DFT results

Formula & Symmetry & Case & Method & Remark & Result \\
\hline
KBH4 & P42/nmc & (100) surface, 7.0 Å film & DFT-PBEsol & - & calculated band gap 5.14 eV \\
Ni-Al compound NiAl$_2$ & Fm$\bar{3}$m & - & DFT-r2SCAN & - & volume 14.9 Å³/atom \\
La-Au-Al compound LaAu$_3$Al$_3$ & Pmmn & - & PET-OMat-S (machine-learned potential) & - & shear modulus (Hill average) 29.83 GPa; Young's modulus (Hill average) 80.96 GPa; Poisson's ratio (Hill average) 0.357; longitudinal speed of sound in a polycrystal 3.713 km/s; transverse speed of sound in a polycrystal 1.751 km/s; elastic Debye temperature 216.9 K \\
Sc-Au-In compound Sc$_3$AuIn$_2$ & P4/mmm & - & PET-MAD-S 1.6 (machine-learned potential) & without LO-TO splitting & top optical phonon 208 cm-1 \\
Y-Pd-Al compound YPd$_3$Al$_2$ & P6$_3$/mmc & cobalt substituting for palladium (4-fold site), site fraction 1/24 & DFT-PBEsol & - & density of states within about 0.4 eV of the Fermi level 0.426 states/eV per atom \\
SrS2O6 & - & sheet & MS2 & - & electron affinity 1.97 eV \\
AlYO$_3$ perovskite(001) & - & 10.3 Å thick layer & optB88-vdW & doubtful: it includes the strain energy of another functional's geometry & surface energy 1.90 J/m2 \\
Na2TiTeO6 & R3 & neutral Ti vacancy, 40-atom cell & DFT-r2SCAN & - & net spin moment of the cell 4 μB; largest spin moment on one atom 0.691 μB \\
BaPt2As2 & I4/mmm & Si substituting for As, 1 in 10 & DFT-HSE06 & - & density of states within about 0.4 eV of the Fermi level 0.367 states/eV per atom \\
Cs2MgCl4 & I4/mmm & (001) surface, 8.4 Å film & PET-MAD-S 1.6 (machine-learned potential) & - & surface energy 0.09 J/m2 \\
HMnOCl & Cmc2$_1$ & iron substituting for manganese, site fraction 1/8 & DFT-HSE06 & - & substitution energy 0.91 eV \\
WMo2CrN4 & P3m1 & C substituting for N (site 5 of 8), 4.17% C & r2SCAN+SOC & doubtful: the average over energy may be far from the value at the Fermi level itself, and can even change the other way & density of states within about 0.4 eV of the Fermi level 0.444 states/eV per atom \\
(100) NaAg$_2$AsO$_4$ surface & I$\bar{4}$2m, No. 121 & 4.9 Å film & DFT-HSE06 & - & ionization energy 5.80 eV \\
Sc-Zn-In compound ScZnIn & P6$_3$mc & (11$\bar{2}$0) facet, 8.9 Å thick layer & DFT-r2SCAN & - & mean distance to the nearest neighbour 2.759 Å; distance between the film's outermost nuclei 7.339 Å; shortest distance between two atoms 2.607 Å \\
PtZrSe$_2$Te$_2$ & P$\bar{3}$m1 & neutral interstitial hydrogen atom, calculated in a cell of 24 atoms & optB88-vdW & - & density of states within about 0.4 eV of the Fermi level 0.238 states/eV per atom \\
Sr2Au3Bi & Fmmm & neutral Au interstitial, 36-atom cell & HSE03 & - & density of states within about 0.4 eV of the Fermi level 0.259 states/eV per atom \\
WVS2Te2 & P-6m2 & - & rev-vdW-DF2 & - & density of states within about 0.4 eV of the Fermi level 0.642 states/eV per atom; spin polarisation near the Fermi level -12.38 %; largest spin moment on one atom 0.492 μB \\
magnesium scandium niobium oxide (Mg$_2$ScNbO$_6$) & R3 & hafnium substituting for niobium, site fraction 1/4 & TM & - & net spin moment of the cell 1 μB; largest spin moment on one atom 0.141 μB \\
Al$_2$Ga$_5$As$_6$Sb & R3m & tin substituting for aluminum (next to 4 As), site fraction 1/6 & PET-OMAD-S (machine-learned potential) & - & substitution energy 0.99 eV \\
Ni-Cu-Sn compound NiCu$_2$Sn$_4$ & C2/m & (010) facet, 6.2 Å thick layer & HSE12 & doubtful: it includes the strain energy of another functional's geometry & surface energy 0.96 J/m2 \\
AsP & C2/m & sheet, 5 layers & HSE06+D3(BJ) & - & density of states within about 0.2 eV of the Fermi level 0.082 states/eV per atom \\
Fe-Pt-Ni compound Fe$_4$PtNi & Pmmm & (110) facet, 6.2 Å thick layer & DFT (LDA) & - & work function 4.99 eV \\
Sr-Ca-Pt-Al compound SrCaPtAl & R3m & (11$\bar{2}$0) facet, 10.8 Å thick layer & TM & doubtful: it includes the strain energy of another functional's geometry & surface energy 0.86 J/m2 \\
In$_3$N$_2$As & Cm & neutral missing arsenic atom (site 1 of 2), 36-atom supercell, elemental reference states & DFT-PBEsol & - & defect formation energy 1.00 eV \\
cobalt nitride (Co$_2$N) & Pnnm & (100) facet, 10.6 Å thick layer & DFT (LDA) & doubtful: the average over energy may be far from the value at the Fermi level itself, and can even change the other way & density of states within about 0.2 eV of the Fermi level 0.969 states/eV per atom \\
Sc-Zn-Al compound Sc$_3$ZnAl$_2$ & P4/mmm & - & OFR2 & - & density of states within about 0.4 eV of the Fermi level 0.551 states/eV per atom \\
Ca-Cu-Zn compound CaCu$_2$Zn$_2$ & I4/mmm & neutral missing copper atom (6-fold site), 30-atom supercell, elemental reference states & PET-MAD-S 1.6 (machine-learned potential) & - & defect formation energy 0.50 eV \\
fluorite-type PtAl2 & Fm-3m & Cr substituting for Pt, 1 in 8 & LAK & - & density of states within about 0.4 eV of the Fermi level 0.412 states/eV per atom; spin polarisation near the Fermi level -7.22 %; net spin moment of the cell 4.74 μB; largest spin moment on one atom 3.909 μB \\
lithium iridium silicide (Li$_2$IrSi$_3$) & P6$_3$/mmc & (10$\bar{1}$0) facet, 4.3 Å thick layer & HSE12 & - & work function 4.23 eV \\
Y-Ag compound YAg$_8$ & I4/mmm & (110) facet, 12.4 Å thick layer & DFT-HSE06 & - & calculated band gap 0.00 eV \\
Hf-Rh-Zn compound Hf$_4$RhZn & P4/mmm & niobium substituting for hafnium (13-fold site), site fraction 1/16 & DFT-PBEsol & - & density of states within about 0.4 eV of the Fermi level 0.657 states/eV per atom \\
eulytine (Bi$_4$Si$_3$O$_{12}$) & - & tellurium substituting for bismuth, site fraction 1/8 & r2SCAN+rVV10 & - & net spin moment of the cell 1 μB \\